Computed values

1. InGaZnO4 (amorphous, low density, 5.24 g/cm³), Zn atom (bonded to 5 O; to 4 O without the defect; 2.49 Å from the defect) at interstitial H (charge -1; as a hydroxyl; nearest metals Ga at 2.4 Å, Zn at 2.5 Å, Ga at 2.6 Å, Zn at 2.6 Å and Zn at 3.0 Å): HSE06 on r2SCAN geometries (remark: such values missed their lab check; a learned potential made the glass; metals trap two of the electrons, and in HSE06 such forms are almost never as stable as charge +1; includes a lasting rearrangement of the glass) quadrupole coupling C_Q of ⁶⁷Zn 23.2 MHz
2. amorphous In-Ga-Zn oxide (In:Ga:Zn = 1:1:4), Zn atom (bonded to 4 O; 2.04 Å from the defect) at an O vacancy (charge +2; the missing O was bonded to 4 Zn; nearest metals Zn at 2.0 Å, Zn at 2.1 Å, Zn at 2.2 Å, Zn at 2.8 Å and Zn at 3.3 Å): LAK on r2SCAN geometries (remark: such values missed their lab check; a learned potential made the glass) quadrupole coupling C_Q of ⁶⁷Zn -14.2 MHz
3. amorphous In-Ga-Zn oxide (In:Ga:Zn = 2:1:2), Zn atom (bonded to 4 O; 3.10 Å from the defect) at an O vacancy holding one H (charge +1; as H on metal; the missing O was bonded to 2 In and 2 Zn; nearest metals In at 2.1 Å, In at 2.3 Å, Zn at 2.5 Å, Zn at 3.1 Å and In at 3.7 Å): LAK on r2SCAN geometries (remark: such values missed their lab check; a learned potential made the glass) quadrupole coupling C_Q of ⁶⁷Zn 26.5 MHz
4. a-In-Zn-O (cation ratio In:Zn = 1:3), Zn atom (bonded to 4 O at 1.89 to 2.11 Å), undefected host, quenched structure no. 2: r2SCAN with semicore states (remark: such values missed their lab check; a learned potential made the glass) quadrupole coupling C_Q of ⁶⁷Zn 27.7 MHz